DFT results

We ran PBEsol on a neutral O interstitial in AlZrTaO6 in P42nm (36-atom cell, from the pure elements) and found that its defect formation enthalpy ΔH_f is 1.14 eV.

When CaYO2Cl in C2/m is calculated with SevenNet-l3i5 (machine-learned potential), the E_form is -3.08 eV atom⁻¹.

When the NbRu5(1 0 0) surface in Cmmm (7.6 Å film) is calculated with WC, the computed E_gap is 0.00 eV.

We ran PBEsol on the La2WN4(0 1 0) surface in Fddd (5.3 Å film) and found that its ionization potential is 4.71 eV.

When Fr2Te3 in Cmc21 is calculated with PBEsol, the atomic volume is 44.1 A^3/atom.

We ran optPBE-vdW on Sc4Pt2AgCu in R-3m and found that its DOS within ~0.4 eV of E_F is 0.727 states/eV per atom.

When Ta2Ru3Co3 in Pmm2 is calculated with optB88-vdW, the DOS within ~0.4 eV of E_F is 1.140 states/eV per atom.

When the Fe2Rh3Cu(10-10) surface in P-3m1 (7.2 Å film) is calculated with PBEsol (remark: doubtful: the cells may differ in a second way, such as a distortion that only some of them made, so their differences needn't come from the stated change), the WF is 4.96 eV.

We ran OFR2 on a neutral Cr vacancy (site 2 of 3) in TlCr5S8 in C2/m (28-atom cell, from the pure elements) (remark: not the ground state; doubtful: it includes the strain energy of another functional's geometry) and found that its defect formation enthalpy ΔH_f is 3.22 eV.

We ran HISS on the ScAgF4(0 1 0) surface in P21/c (5.2 Å film) and found that its computed E_gap is 6.11 eV.

When the Mg2PtPd3(0 1 0) surface in Cmmm (18.2 Å film) is calculated with r2SCAN+SOC, the DOS within ~0.2 eV of E_F is 0.493 states/eV per atom.

We ran MGGAC on the (100) surface of Zr3TiN4 in I4/mmm (11.2 Å film) and found that its computed E_gap is 0.00 eV.